First-principles data

## LaNiSi (I41md), at a (001) biaxial strain of -1.5%, indices referred to the ordered structure's axes
PBEsol results
N(E) within ~0.4 eV of EF: 0.790 states/eV per atom

## Fe4Sb3AsS4 (P1)
r2SCAN results
remark: doubtful: it includes the strain energy of another functional's geometry
formation energy: -0.27 eV/atom

## TiPdGe (P31m), neutral Ti vacancy defect, calculated in a cell of 27 atoms
PBE results
mean outward relaxation of the nearest neighbours around the defect: 0.009 angstrom
maximum host-atom displacement: 0.540 angstrom

## 2H-AuAlO2 (P63/mmc), neutral H interstitial, 32-atom cell, from the pure elements
LDA results
remark: doubtful: it includes the strain energy of another functional's geometry
ΔEf: 0.78 eV

## ordered Ba0.5Sr0.5Zr0.5Ti0.5O3 (Pmmm)
MACE-MPA-0 (machine-learned potential) results
compression modulus: 157 GPa

## PbSbS2Br (C2/m), (100) surface, 6.8 Å film
PBEsol results
surface energy γ: 0.35 J/m2

## zinc-blende InBi(110), 14.2 Å thin film
rVV10 results
remark: doubtful
WF: 4.21 eV

## 2H-SnS2 (P-3m1), sheet, 4 layers
PBE+D3(BJ) results
E_vac − E_CBM: 5.23 eV
observed: SnS2 (P-3m1): electron affinity 4.16 eV (single crystal, 300 K, slight surface contamination, possible band bending, XPS and IPES)

## BaCdPF (P4/nmm)
HSE06 results
computed energy gap: 1.91 eV

## Nb2MoSi6 (C222), (001) surface, 6.5 Å film
r2SCAN results
mean nearest-neighbour distance: 2.554 angstrom
film thickness t from the outermost nuclear positions: 4.379 angstrom
shortest interatomic distance: 2.553 angstrom

## θ-TaN (P-6m2), neutral O interstitial, 36-atom cell, N-rich
PBEsol results
remark: doubtful: it includes the strain energy of another functional's geometry
ΔEf: -0.49 eV

## ordered Sc0.75Al0.25N(11-20) (R-3m), 4.7 Å thin film
PBE results
E_vac − E_VBM: 3.44 eV

## baddeleyite-type HfO2(001), 5.2 Å thin film
PBEsol results
mean nearest-neighbour distance: 1.978 angstrom
film thickness t from the outermost nuclear positions: 4.450 angstrom
shortest interatomic distance: 1.967 angstrom

## Li3InCo2O6 (C2/m)
revPBE results
formation energy: -1.42 eV/atom

## TiVO4(010) (Cmmm), 6.6 Å thin film
PBEsol results
N(E) within ~0.2 eV of EF: 0.252 states/eV per atom
spin polarization near the Fermi level: 99.55 %
largest on-site spin moment: 0.974 μ_B

## LaAlGe, (110) film, about 8 Å thick, with Ga for the outermost Al
PBEsol results
N(E) within ~0.2 eV of EF: 0.471 states/eV per atom